r²SCAN run on ScSbSeTe2, sheet finished: calculated minimum vertical band gap = 0.629 eV
rev-vdW-DF2 run on aluminum arsenide (P63/mmc) finished: calculated minimum vertical band gap = 0.541 eV; vs measured: AlAs (F-43m): smallest direct gap 3.02 eV (298 K, at zone centre)